Calculated properties

| Crystal | System | Functional | Remark | Result |
|---|---|---|---|---|
| surface reaction RuO₄_ads → RuO₃_ads + O_ads on Ru(0001) with 5.9 × 10¹⁴ cm⁻² of preadsorbed CH₃ | 1.02 nm² cell | harmonic transition-state theory on r2SCAN+rVV10//rev-vdW-DF2 | the same calculation in rev-vdW-DF2 missed its lab check on clean surfaces' barriers; any barrier to entering the layer is left out; may be too fast, as any rise to the separated fragments isn't counted | log10 of the reactive sticking probability at 300 °C, assuming no blocking by the layer 0.0 |
| reaction Ir(C2H4)2(Cp)* → Ir(cyclo[CCHCHCHCH])(C2H4)2* + H* on Ir(111) precovered with 1.2 (Cp) per nm² | 1.61 nm² cell | harmonic transition-state theory on RPBE//rev-vdW-DF2 | any barrier to entering the layer is left out; may be too fast, as any rise to the separated fragments isn't counted | log10 of the reactive sticking probability at 300 °C, assuming no blocking by the layer -13.3 |
| the reaction HCOOH* → HCOO* + H* on Mo(321) precovered with 7.2 Cl per nm² | 1.11 nm² cell | harmonic transition-state theory on optB88-vdW//rev-vdW-DF2 | the same calculation in rev-vdW-DF2 missed its lab check on clean surfaces' barriers; any barrier to entering the layer is left out | log10 of the reactive sticking probability at 300 °C, assuming no blocking by the layer 0.0 |
| elementary step RhCl3* → RhCl2* + Cl* on C2H5-covered Rh(111) with 5.0 preadsorbed C2H5 per nm² | 1.01 nm² of surface per periodic cell | harmonic transition-state theory on rev-vdW-DF2 | this method missed its lab check on clean surfaces' barriers; no saddle, and the path may rise further; may be too fast, as any rise to the separated fragments isn't counted | log10 of the reactive sticking probability at 300 °C, assuming no blocking by the layer 0.0 |
| the reaction SiH3N(CH3)2* → N(CH3)2* + SiH3* on Si-terminated tetragonal WSi2(112) precovered with 6.4 Br per nm² | 1.24 nm² cell | harmonic transition-state theory on r2SCAN+rVV10//rev-vdW-DF2 | the same calculation in rev-vdW-DF2 missed its lab check on clean surfaces' barriers; the layer has a lower arrangement that the search missed; the surface itself rearranges; may be too fast, as any rise to the separated fragments isn't counted | log10 of the reactive sticking probability at 300 °C, assuming no blocking by the layer -18.6 |
| reaction Al(CH3CH(CH2)CH3)3* → Al(CH3CH(CH2)CH3)2* + CH3CH(CH2)CH3* on Al-terminated RuAl(100) precovered with 1.9 tmm per nm² | 1.61 nm² cell, tmm: trimethylenemethane | harmonic transition-state theory on r2SCAN+rVV10//rev-vdW-DF2 | the same calculation in rev-vdW-DF2 missed its lab check on clean surfaces' barriers; any barrier to entering the layer is left out; may be too fast, as any rise to the separated fragments isn't counted | log10 of the reactive sticking probability at 300 °C, assuming no blocking by the layer -6.7 |
| MoF₆* → MoF₅* + F* on Mo-precovered, Si-terminated tetragonal MoSi₂(112) (19.4 Mo/nm²) | 1.24 nm² cell | harmonic transition-state theory on RPBE//rev-vdW-DF2 | may be too fast, as any rise to the separated fragments isn't counted; further bonds break past the saddle | log10 of the reactive sticking probability at 300 °C 0.0 |
| SiH₃CH₃* dissociation into SiH₂CH₃* and H* on Si-terminated CoSi₂(111) with 9.9 preadsorbed Cl atoms per nm² | 1.12 nm² cell | harmonic transition-state theory on optB88-vdW//rev-vdW-DF2 | the same calculation in rev-vdW-DF2 missed its lab check on clean surfaces' barriers; the layer has a lower arrangement that the search missed; the surface itself rearranges; the layer rearranges into a higher form than its reference, and a lower one may exist; may include a further rebuilding of the surface | log10 of the reactive sticking probability at 300 °C, assuming no blocking by the layer -22.9 |